First-principles data

| Formula | Case | Method | Remark | Result |
|---|---|---|---|---|
| gaseous Se(iPr)Cl | name: chloro(isopropyl)selenium | ωB97X-D3(BJ) | - | Hirshfeld charge q(Se) 0.10 e; Hirshfeld (stockholder) charge of the propan-2-yl group 0.00 e; Hirshfeld charge q(Cl) -0.10 e |
| a vacancy of N at the 180° domain wall on (11-20) in wurtzite AlN | the armchair inversion boundary, charge +3, one defect per 107 Å² of wall, wall moving held flat | r2SCAN+rVV10 | not checked against measurements | domain-wall propagation barrier in the absence of the defect, at equal wall area 2.042 eV |